Calculations on MnCo2Sn in Fm-3m (+1.5% uniaxial strain along [110]) with SevenNet-l3i5 (machine-learned potential) yield a lowest zone-centre optic mode frequency (negative when imaginary) of 113.5 cm⁻¹.
Calculations on orthorhombic ordered Cd<sub>0.5</sub>Zn<sub>0.5</sub>S<sub>0.75</sub>Se<sub>0.25</sub> in Amm2 with r2SCAN yield a V/N of 23 A^3/atom.
Calculations on tetragonal SrGaAlTe<sub>4</sub> in P4/nbm (using the BaGaAlTe<sub>4</sub> cell parameters) with DD-r²SCANH+SOC yield a theoretical E<sub>g</sub> (direct) of 1.883 eV.
With rSCAN, we obtain for SnGe5 in Imm2 an electronic density of states near the Fermi level (within about 0.2 eV) of 0.010 states/eV per atom.
Calculations on zinc-blende MgSe (+3% (001) biaxial strain) with r2SCAN yield a lowest zone-centre optic mode frequency (negative when imaginary) of 255.4 cm⁻¹, a ⟨ε<sub>∞</sub>⟩ of 4.259, a mean long-wavelength refractive index of 2.064 and a signed birefringence (n<sub>ε</sub> − n<sub>ω</sub>) of -0.013. When unstrained MgSe (phase not stated) is measured, the refractive index is 2.44 (at 589 nm). When unstrained MgSe (rock-salt, Fm-3m) is measured, the electronic permittivity is 5.95.
With PBEsol, we obtain for trigonal Ti<sub>5</sub>W<sub>4</sub> in P-3m1 an electronic density of states near the Fermi level (within about 0.2 eV) of 1.388 states/eV per atom, a Voigt–Reuss–Hill shear modulus of 44.52 GPa, a polycrystalline Young's modulus (Hill) of 123.3 GPa, a c<sub>11</sub> of 238.0 GPa, a c<sub>12</sub> of 120.0 GPa and a c<sub>13</sub> of 164.6 GPa.
With PBEsol, we obtain for monoclinic BiNbO<sub>4</sub> in C2/c (+2% (001) biaxial strain, out-of-plane dimension fixed) a strain energy per atom of 9.009 meV per atom and a mean biaxial stress (tension positive) of 5.166 GPa.
Calculations on orthorhombic TaNb<sub>2</sub>Cr<sub>2</sub>Mo in Cmmm (+2.4% (010) biaxial strain) with CHGNet 0.3.0 (machine-learned potential) yield a lowest zone-centre optic mode frequency (negative when imaginary) of 35.47 cm⁻¹.